PBEsol on r2SCAN geometries gives a La atom occupying a Pd lattice site (La_Pd) in dipalladium silicide (Pd₂Si) in P6̄2m, #189 (lowest-energy inequivalent site, rich limits bounded by the elemental phases or spontaneous vacancy formation, competing compounds not considered) (remark: not checked against measurements) a dissolution energy of La from bulk La (Pd-rich) of 0.60 eV and a dissolution energy of La from bulk La (Si-rich) of -0.55 eV. optB86b-vdW on r2SCAN geometries predicts that vanadium in an interstitial position in iridium monosilicide (IrSi) in Pnma, #62 (remark: not checked against measurements) has an E_sol(V) vs. bulk V of 1.44 eV. PBEsol on r2SCAN geometries gives an interstitial germanium impurity in amorphous hydrogenated silicon-rich nitride (SiN:H, 13% H) (defect charge +2, E_F at mid-gap, mean over cells (lowest-energy site in each)) (remark: not checked against measurements; the glass is a bond-switching model) a solution energy with bulk germanium as the reference state of 2.98 eV and a solution energy relative to a free Ge atom of -1.17 eV. RPBE on r2SCAN geometries predicts that Cr in an interstitial position (Crᵢ) in hafnium diboride (HfB₂) in P6/mmm, #191 (remark: not checked against measurements; may not be converged with the cell's size; it pushes an atom of B off its site) has an E_sol(Cr) vs. bulk Cr of 9.56 eV. r2SCAN predicts that an V atom inserted into amorphous Ta₄N (largest interstitial voids as initial sites, relaxed, arithmetic mean over sites) (remark: not checked against measurements; a learned potential made the glass) has a solution energy with bulk vanadium as the reference state of -0.07 eV. PBEsol on r2SCAN geometries predicts that an Rh atom inserted into amorphous Ge₂As₃Se₅ (defect charge -1, E_F at mid-gap, mean over cells (lowest-energy site in each)) (remark: not checked against measurements; a learned potential made the glass; the guest binds to a flaw of the glass in some cells; the glass settled further in some cells) has a solution energy with bulk rhodium as the reference state of -0.39 eV and a solution energy relative to a free Rh atom of -7.07 eV. optB86b-vdW on r2SCAN geometries gives Nb in an interstitial position (Nbᵢ) in titanium(IV) carbide (TiC) in Fm3̄m, #225 (remark: not checked against measurements; it pushes an atom of Ti off its site) an E_sol(Nb) vs. bulk Nb of 7.93 eV. r2SCAN predicts that a K atom occupying a Nb lattice site (K_Nb) in niobium subnitride (Nb₂N) in P3̄1m, #162 (remark: not checked against measurements) has a dissolution energy of K with elemental bulk K and Nb as reference states of 5.28 eV.